Calculated properties

Formula  Space group  Case  Functional  Remark  Result
pyrochlore lutetium digermanate  -  -  r²SCAN  doubtful: two programs disagree under PBEsol  crystal density 8.475 g/cc
Ga₇AlTe₄Se₄  P3m1  Si-on-Ga substitution (site 5 of 7), on 1 of 21 sublattice sites  MS1  doubtful: it includes the strain energy of another functional's geometry  ΔE_sub 1.59 eV
(010)-oriented Cu₂InSe₂S surface  Cc  thickness t = 11.7 Å  HSE06  -  calculated energy gap 0.00 eV
La₂HfO₅  Cmcm  Y-on-La substitution, on 1 of 8 sublattice sites  HSE06  -  calculated largest energy gap near the Fermi level 5.138 eV; calculated ε(lowest unoccupied) − ε(highest occupied) 5.138 eV
Sr₂MgIr₄Ge₃  P-4m2  Li-on-Mg substitution, on 1 of 4 sublattice sites  MACE-MPA-0 (machine-learned potential)  -  ΔE_sub 0.32 eV
(110)-oriented HfCrRuAl surface  F-43m  thickness t = 11.0 Å  AM05  -  WF 4.05 eV
AuCuIn  -  (001) surface slab, ~14 Å thick, indexed on the ordered crystal's axes  PBEsol+D3(BJ)  -  calculated energy gap 0.00 eV
(100)-oriented Fe₅B₂ surface  Cmmm  thickness t = 4.3 Å  PBEsol  -  WF 4.45 eV
InGa₂P₃  C2  -  GW (G₀W₀@r2SCAN)  doubtful: the k-mesh, or the interpolation on it, may be too coarse  calculated largest energy gap near the Fermi level 1.941 eV; calculated ε(lowest unoccupied) − ε(highest occupied) 1.941 eV
LaAu₁₀Ag₂  P-1  -  HISS  -  D(E) averaged from about 0.4 eV below to about 0.4 eV above E_F 0.243 states/eV per atom
(11-20)-oriented copper gallium ditelluride surface  P3m1  thickness t = 6.4 Å  HSE06  doubtful: this k-mesh is coarse for a metal  CBM depth below vacuum 4.26 eV
ordered Si₀.₅Ge₀.₂₅Sn₀.₂₅  I2₁2₁2₁  neutral vacancy on the Ge sublattice, supercell size: 32 atoms, reference: pure elements  PBEsol  doubtful  energy of formation 2.09 eV
(010)-oriented Cr₂Ag₂SbS₆ surface  C2/m  thickness t = 16.1 Å  HISS  -  maximum atom-resolved spin moment 2.947 μB
strontium scandate  Cmcm  neutral vacancy on the Sc sublattice, supercell of 42 atoms  PBEsol  -  net spin magnetic moment per cell 2.999 μB; maximum atom-resolved spin moment 0.504 μB
(110)-oriented AgSn₄Sb₅ surface  I4/mmm  thickness t = 12.0 Å  HSE12s  -  calculated energy gap 0.00 eV
La₄BiAs₂Se  P2/m  Sb-on-Bi substitution, on 1 of 4 sublattice sites  r²SCAN  -  cell length a 7.679 Å; unit cell dimension b 4.441 Å; c-axis lattice parameter 7.738 Å; average distance from the dopant site to its 6 nearest neighbors 3.205 Å; ΔV/V (per-atom volumes) -0.287 %